interstitial hydrogen near the interface between HfO2 and Si(001) (7.9 Å into the Si from interface 2, lower (001) face of Si against HfO2, bonded to 2 Si at charge +1 and to 1 Si at charge -1) was studied in HSE06 (remark: one site in one model; a metastable level; this method missed its lab check), where its vertical CTL (+1 → 0) referenced to the Si VBM equals 0.98 eV, its reorganization energy in the final charge state, q = +1 → 0 equals 0.13 eV, its vertical CTL (0 → +1) referenced to the Si VBM equals 0.75 eV, its reorganization energy in the final charge state, q = 0 → +1 equals 0.11 eV and its mass-weighted displacement ΔQ between charge states +1 and 0 equals 3.4 amu^½ Å.
An ordered monolayer of the phosphonic acid C12H27O3P (R-PO(OH)2 → RPO3H* + H*, R = dodecyl, H* on a surface anion) on unpassivated (0001) face of hexagonal La2O3 (grafting density 4.99 molecules/nm², 2 per simulation cell) was studied in optB88-vdW on rev-vdW-DF2 geometries (remark: this kind of calculation missed its lab check; such changes were mostly too negative; protons moved, so the layer isn't quite the equation's product; includes a rearrangement of the surface), where its coating-induced work function change Δφ from the vacuum level shift under flat-band conditions equals -0.17 eV.
Within DD-RSH-CAM, Ce replacing Zn in MgZnO2 [Pmc21] (chemically ordered alloy) (remark: not checked against measurements) is found to have a zero-phonon energy for hole capture at a centre of charge +1 of 3.10 eV, a structural relaxation energy after a defect of charge +1 captures a hole of 1.34 eV, an average phonon energy for hole capture in charge state +1 of 72 meV, a lower bound on the electron–phonon coupling strength (Huang–Rhys S) for hole capture at defect charge +1 of 18.6, a classical barrier for nonradiative hole capture in charge state +1 of 0.57 eV and an Eem (radiative h⁺ capture, initial charge +1) of 1.75 eV.
Within optB88-vdW//rev-vdW-DF2, the CHCHCCHCHCO/Rh(100) adsorption system (remark: the same calculation in rev-vdW-DF2 missed its lab check) is found to have a formation energy relative to CH4(g), H2O(g) and H2(g) of 5.08 eV.
N on S's site in zinc-blende ZnS [F-43m] (net spin 0 μB at charge +1 and 1 μB at charge 0) was studied in DD-r2SCAN (remark: it has rearranged away from the named sites; one vibration describes it poorly; such barriers missed their lab check, and real ones can be far lower), where its classical barrier to hole trapping by the defect in charge state 0, from configuration-coordinate curves equals 0.98 eV.
A complex of Mg replacing Ga and Fe replacing Ga in beta-Ga2O3 (lowest formation energy configuration for each q) was studied in r2SCAN (remark: the supercell may bias an open shell's anisotropy; not checked against measurements), where its dE_f/dε for biaxial strain in the (001) plane, tension positive, q = 0 equals -35 meV/% and its dE_f/dε (uniaxial stress ∥ [100], tensile ε > 0, q = 0) equals -41 meV/%.
A complex of a H interstitial and Y replacing Zr in HfZrO4 [Pc] (total magnetic moment 1 μB for q = -1 and 0 μB for q = -2, metastable configuration at q = -2) was studied in HSE06 (remark: one charge is never the lowest (negative U); such values missed their lab check), where its structural relaxation energy of the q = -1 state from the atomic positions of the q = -2 state equals 2.15 eV.
Within PBEsol on HSE06 geometries, Co on Sn's site in rutile SnO2 [P42/mnm] (charge +1, spin 1, about C2v symmetry, nucleus: Co with 6 O at 1.81 to 1.99 Å, part of the defect and with the most spin) (remark: the ground state is unsure; another electronic state than HSE06's; not a gapped ground state in this method) is found to have a ∫(ρ↑ − ρ↓) dV over the atom's Voronoi cell of 1.018 electrons.
An O atom (of a hydroxyl; neighbours In at 2.16 Å (which has 5 O), In at 2.24 Å (6 O), In at 2.30 Å (6 O); H at 1.020 Å; 1.02 Å from the defect) at interstitial H (charge +1; as a hydroxyl; nearest metals In at 2.3 Å, In at 2.6 Å, In at 2.7 Å, In at 2.7 Å and Ga at 3.0 Å) in amorphous In-Ga-Zn oxide (In:Ga:Zn = 2:2:1) (1 eV broadening, energy scale calibrated to ZnO's measured peak) was studied in r2SCAN with a full core hole (remark: such values missed their lab check; a learned potential made the glass; includes a lasting rearrangement of the glass), where its O K-edge absorption onset at a cross section of 0.25 Mb equals 533.06 eV, its E_centroid (O K-edge XAS, 528–548 eV) equals 539.40 eV, its O K-edge XANES peak energy (peak 1 of 3) equals 534.6 eV, its photon energy of O K-edge absorption peak 2 of 3 equals 539.9 eV and its oxygen K-edge NEXAFS peak position (3rd peak out of 3) equals 545.4 eV.
Within r2SCAN with HSE06 band edges, Pb on Ga's site in Ga3AlP4 [P-43m] (an ordered alloy, in the growth that favours it most, with chemical potentials relative to the elements of -0.04 eV for Pb and -1 eV for Ga) (remark: not checked against measurements) is found to have an E_f(q = +1, EF = E_VBM) of 0.03 eV, an E_f(q = 0, EF = E_VBM) of 1.62 eV, an E_f(q = -1, EF = E_VBM) of 3.63 eV and a formation energy for EF in the middle of the band gap of 1.17 eV.
An O atom (bonded to 1 In, 1 Ga and 2 Zn; 3.57 Å from the defect) at interstitial H (charge +1; as a hydroxyl; nearest metals Ga at 2.4 Å, Zn at 2.5 Å, In at 2.9 Å, Zn at 3.0 Å and Ga at 3.3 Å) in amorphous InGaZnO4 generated with a cooling rate of 3 K/ps was studied in r2SCAN (remark: such values missed their lab check; a learned potential made the glass), where its C_Q(¹⁷O) equals 3.42 MHz and its asymmetry parameter of the nuclear quadrupole interaction equals 0.72.
Within DD-PBE0 on HSE06 geometries, F on N's site next to Mn on Ga's site in wurtzite GaN [P63mc] (charge -1, spin 5/2, about C1 symmetry, nucleus: Mn with 3 N at 2.04 to 2.09 Å and 1 F at 2.09 Å, part of the defect and with the most spin) is found to have a ∫(ρ↑ − ρ↓) dV over the atom's Voronoi cell of 4.521 electrons.
Within r2SCAN on HSE06 geometries, F on C's site next to Mg on Si's site in 4H-SiC [P63mc] (4H polytype, charge 0, spin 1/2, on the hexagonal site of C and the quasi-cubic site of Si, about C1 symmetry, nucleus: Si with 3 C at 1.85 to 1.86 Å, with the most spin) (remark: this charge is never the stable one) is found to have a ∫(ρ↑ − ρ↓) dV over the atom's Voronoi cell of 0.452 electrons.
an intermediate complex in the ligand exchange MoH(O)2Cl + BH3 → MoH2(O)2 + BH2Cl in the gas phase (singlet, whose only reacting bonds are the old Mo-Cl and the new Mo-H, off the path) was studied in ωB97M-V//ωB97X-D3(BJ) (remark: not checked against measurements), where its enthalpy at 298 K with respect to the infinitely separated reactants equals -157.8 kJ/mol.
Within TASK on r2SCAN geometries, InAlP2 in the P-4m2 structure with 12.5% Cd occupancy of the In sublattice (1.4×10²¹ cm⁻³) (periodically doped ordered alloy, neutral impurities, r2SCAN cell parameters from before doping, excluding SOC) (remark: the same calculation in HSE06 missed its lab check) is found to have an optical effective mass m*_opt of the dopant-free host with as many holes and a uniform neutralizing background of 0.684 m0 and an unscreened plasma energy of the undoped host at the same hole concentration with a jellium background of 1.66 eV.
Within RPBE//rev-vdW-DF2, AlH(CH3)2* → Al(CH3)2* + H* on Br-precovered Al/Sc-terminated Al3Sc(111) (8.6 Br/nm²) (1.16 nm² surface supercell) (remark: this method puts whole depositions too far uphill; the layer rearranges into a higher form than its reference, and a lower one may exist; an adsorbed state may be short-lived) is found to have an energy of reaction with all species adsorbed separately of -1.14 eV.
Within r2SCAN+rVV10, the band of the In-O stretch of O bonded to In and Mo (mixed with the Mo-Cl stretch of Cl bonded to Mo; one mode per cell) at the reacting site after the step O-H* + MoO2Cl2 → O-MoO2Cl* + HCl on hydroxylated bixbyite In2O3(111), with 3.4 bridging OH per nm² (1.8 nm² cell) (remark: the product may have lower forms) is found to have a mean length of the bonds involved in the stretch of 2.308 angstrom, a Cartesian spring constant between the bonded atoms along the internuclear axis of 0.7 eV/Å² and a proportion of the band due to the named motion of 68 %.
Within PBEsol on HSE06 geometries, Y replacing Hf in ferroelectric orthorhombic HfO2 (charge 0, spin 1/2, about C1 symmetry, nucleus: Hf with 7 O at 2.05 to 2.20 Å, 3.18 Å from the atom with the most spin) (remark: a lower, rearranged state exists; the defect's images may have set the spin's place; the electron may be partly the host's own; the isotropic part lacks core polarization) is found to have an isotropic hyperfine coupling constant of ¹⁷⁷Hf of -6.55 MHz and an axial part (A∥ − A_iso)/2 of the ¹⁷⁷Hf hyperfine tensor of -0.18 MHz.
Within HSE06, an O vacancy with added 2 F near the interface of SiO2 on the polar faces of GaN (1.4 Å into the amorphous SiO2 from interface 2, the N face, (000-1), of GaN against SiO2) (remark: one site in one model; not checked against measurements) is found to have a binding energy against dissociation into 2 free F atoms (positive = bound), with charge 0 conserved of 9.48 eV and a binding energy w.r.t. 2 gas-phase F atoms (positive when bound), Fermi level at the conduction band edge of GaN of 9.48 eV.
Within r2SCAN+rVV10 on rev-vdW-DF2 geometries, an ordered monolayer of the phosphonic acid C10H6F17O3P (R-PO(OH)2 → RPO3H* + H*, R = 1H,1H,2H,2H-perfluorodecyl, H* on a surface anion) on clean α-Al2O3(1-102) surface (grafting density 2.74 molecules/nm², 2 per simulation cell) (remark: this kind of calculation missed its lab check; such changes were mostly too negative; protons moved, so the layer isn't quite the equation's product) is found to have a coating-induced work function change Δφ from the vacuum level shift under flat-band conditions of 0.86 eV.
Within RPBE on r2SCAN geometries, the recoil ejection of SiF from the surface of trigonal α-quartz SiO2 (0001), bare and siloxane-reconstructed, then loaded with HF at 0.7 per square nanometre (COM kick to SiF along the outward normal, 3 Si-O bonds to slab, group's Si at depth 1.52 Å from topmost atom, A_cell = 1.44 nm², T = 0 K) (remark: not checked against measurements) is found to have a single-point removal energy of neutral SiF with no geometry optimization of 14.60 eV.
Within PBEsol on r2SCAN geometries, vacancy-mediated migration of Ge in RhSi [Pnma] (Si-site species + V_Si pair, cell setting with b < a < c) (remark: the same calculation in r2SCAN missed its lab check) is found to have an activation energy of diffusion at a fixed vacancy concentration of 0.95 eV.
Within rev-vdW-DF2, Si–hfac bond cleavage on Ir(100) (SiOC(CF3)(CHC(CF3)(O))* → hfac* + Si*) (hfac: hexafluoroacetylacetonate) (remark: not checked against measurements) is found to have an energy of reaction with all species adsorbed separately of -0.55 eV.
A Li interstitial in 3R-MoS2 [R3m] was studied in r2SCAN+rVV10 with HSE06 band edges (remark: a lower state may be missing), where its highest stable charge state equals 1 e and its lowest stable net charge equals 0.00 e.
Ti(CH3)Cl3(ad) + Al(N(CH3)2)3(ad) → Ti(CH3)Cl2(ad) + Al(N(CH3)2)3Cl(ad) on Al3Ti(110) (Al-terminated) was studied in RPBE//rev-vdW-DF2, where its activation barrier from reactants adsorbed at infinite separation equals 1.35 eV.
Within r2SCAN+rVV10, a C atom (in C2H5; bonded to 2 H and C, and to 3 Co of the surface; one of 2 alike) of the adsorbed product of the step ZnEt* → Zn* + Et* (earlier: ZnEt2 dissociates at its bond to Et) on bare Co(0001) (coverage 1.19 per nm²) (remark: the product may have lower forms) is found to have a bonded C–H distance of 1.12 angstrom, an interatomic distance between bonded C atoms of 1.54 angstrom, a shortest adsorbate–surface C–Co distance of 2.20 angstrom, a max. C-Co bond length (adsorbate-substrate) of 2.22 angstrom and a z − z(top heavy atom of the adsorbate-free surface) of 1.7 angstrom.
the loss of one H atom from adsorbed CH3CH2OH to the Mo(110) surface, leaving CH3CHOH* and H*, at an oxygen precoverage of 10.7 atoms per nm² (1.12 nm² surface supercell) was studied in r2SCAN+rVV10//rev-vdW-DF2 (remark: the same calculation in rev-vdW-DF2 missed its lab check on clean surfaces' barriers; the layer rearranges into a lower form than its reference; the layer has a lower arrangement that the search missed), where its Ea of the reverse step, with the products adsorbed apart as the reference equals 1.20 eV.
gaseous SiCl3(iPr-amd) (name: trichloro(N,N'-diisopropylacetamidinato)silane) was studied in ωB97M-V//ωB97X-D3(BJ) (remark: not checked against measurements), where its vertical IP equals 8.67 eV, its IE_ad equals 8.25 eV, its adiabatic electron affinity equals 0.35 eV and its anion vertical detachment energy equals 1.75 eV.
the gas-phase ligand exchange NbH2F3 + AlH3 → NbH3F2 + AlH2F was studied in ωB97X-D3(BJ), where its activation entropy at 298 K and 1 bar relative to the separated reactants on the singlet surface equals -150.9 J/(mol K) and its zero-point vibrational energy contribution to the enthalpy of activation from separated reactants along the singlet path equals 13.5 kJ/mol.
Within RPBE//r2SCAN+rVV10, the reaction H* + H* → H2(g) (recombinative desorption) at two neighbouring top atoms (Al-H and Al-H) on H-covered AlN(0001) (H on three top atoms in four, 1.00 nm² cell) (remark: not checked against measurements) is found to have a reaction energy to the separated products of 2.21 eV, an energy of reaction to the adsorbed products, without desorption of 2.13 eV and a gaseous product desorption energy of 0.07 eV.
polar orthorhombic (Pca21) Hf0.5Zr0.5O2 with Ca on 3.12% of the cation sites, compensating vacancies on 1.56% of the O sites and uncompensated vacancies on 1.56% of the O sites (stress-free, one quasi-random Zr16Hf15CaO62 cell) was studied in r2SCAN+rVV10, where its average dynamical charge of Ca, Born (transverse) equals 2.53 e, its average dynamical charge of Hf, Born (transverse) equals 5.26 e, its average dynamical charge of Zr, Born (transverse) equals 5.17 e and its average dynamical charge of O, Born (transverse) equals -2.65 e.
Within r2SCAN+rVV10 with HSE06 band edges + a hydrogenic model with r2SCAN's band mass, Gd replacing Pb in rocksalt PbSe (remark: spin-orbit coupling matters here, and is left out; this method missed its lab check; 4f levels left out) is found to have a charge-state transition level (+1/0) referenced to the VBM of 0.72 eV and a charge-state transition level (+1/0) under the CBM of 0.00 eV.